First-principles data

SnGe2 (Cmcm), (110) surface, 8.2 Å film, hydrogen-capped
functional: MS0
IP: 4.84 eV

Rh5Pt3 (P4/mmm)
functional: PET-OMAD-S (machine-learned potential)
bulk modulus B: 290 GPa

La4Ag3Zn (P4/mmm)
functional: hybrid DFT (HSE06)
electronic density of states near the Fermi level (within about 0.4 eV): 0.775 states/eV per atom

Ag4Cu3Al (11-20) surface (R3m), 7.0-Å-thick slab
functional: DFT (PBEsol)
workfunction: 4.34 eV

Ca4FeMn2C5 (C2/m)
functional: hybrid DFT (HSE06)
calculated bandgap: 0.00 eV

FeCo2 (110) surface (C2/m), 3.4-Å-thick slab
functional: PET-OMat-S (machine-learned potential)
surface formation energy: 2.44 J/m2

MgPb3TeS2Se (P1)
functional: DFT (PBEsol)
electron band mass: 0.23 mₑ

Ga6P4AsSb (Pm), Te atom occupying an As lattice site, substitution level 1/4
functional: BEEF-vdW
remark: doubtful: it includes the strain energy of another functional's geometry
energy of substitution: 0.94 eV

RbH3O2 (Cmc21), Cs substituting for Rb, 1 in 6
functional: DFT (PBEsol)
energy of substitution: 0.05 eV

Rb2Po3 (Cc), neutral Po vacancy (site 1 of 3), 30-atom cell, Rb-rich
functional: DFT (r2SCAN)
defect formation enthalpy ΔHf: -0.47 eV

wurtz-stannite Cu2HgSiS4, Co atom occupying a Hg lattice site, substitution level 1/4
functional: DFT (PBEsol)
total magnetic moment per cell: 3 μ_B
maximum atom-resolved spin moment: 2.021 μ_B

Mg2CdN2 (110) surface (I4/mmm), 8.8-Å-thick slab
functional: DFT (r2SCAN)
surface formation energy: 0.64 J/m2

ordered WS1.5Se0.5 (Cm), nanosheet, 1-layer slab
functional: DFT-LDA
remark: doubtful
CBM depth below vacuum: 4.21 eV

MgCd4S3Se2 (11-20) surface (R3m), 4.2-Å-thick slab
functional: HISS
calculated minimum vertical band gap: 3.515 eV

CoAsO4 (Imma), Mo atom occupying an As lattice site, substitution level 1/4
functional: r2SCAN+rVV10
total magnetic moment per cell: 1 μ_B
maximum atom-resolved spin moment: 0.586 μ_B

SnSiTe3 (P-31m), sheet, 2 layers
functional: hybrid DFT (HSE06)
workfunction: 4.99 eV

A15 V3Co, Zn atom occupying a Co lattice site, substitution level 1/8
functional: DFT (r2SCAN)
a: 4.630 Å
mean dopant–neighbour distance over the 12 closest atoms: 2.627 Å
lattice volume change on a per-atom basis: 0.939 %

FrPbCO3F (P-6m2), neutral vacancy on the Fr sublattice, 28-atom supercell, referenced to the pure elements
functional: hybrid DFT (HSE06)
remark: doubtful: it includes the strain energy of another functional's geometry
defect formation enthalpy ΔHf: 5.02 eV

TaWS3Se (Pm), nanosheet, 1-layer slab
functional: HSE12+SOC
calculated bandgap: 0.00 eV

MgScPtAu (F-43m), Ag atom occupying an Au lattice site, substitution level 1/16
functional: DFT (PBEsol)
electronic density of states near the Fermi level (within about 0.4 eV): 0.497 states/eV per atom

Cu2ZnSiS4 (Pmn21), Ti substituting for Si, 1 in 4
functional: evGW0@r2SCAN
calculated width of the largest electronic gap close to EF: 2.374 eV
calculated E_LUMO − E_HOMO: 2.374 eV
experiment: undoped Cu2ZnSiS4 (wurtz-stannite, Pmn21): band gap 2.97 eV (300 K, indirect)

CoNi2Cu3Al6 (Cmmm), neutral vacancy on the Al sublattice (14-fold site), 24-atom supercell
functional: r2SCAN+rVV10
electronic density of states near the Fermi level (within about 0.4 eV): 0.344 states/eV per atom
degree of spin polarisation around EF: -7.24 %
total magnetic moment per cell: 1.768 μ_B
maximum atom-resolved spin moment: 0.952 μ_B

CdZn5S5Se (R3), neutral Cu interstitial, 24-atom supercell
functional: r2SCAN-L
remark: doubtful
total magnetic moment per cell: 0.335 μ_B
maximum atom-resolved spin moment: 0.056 μ_B

LaAg3Al (I4mm), (100) surface, 4.3 Å film
functional: r2SCAN+SOC
remark: doubtful
electronic density of states near the Fermi level (within about 0.2 eV): 0.773 states/eV per atom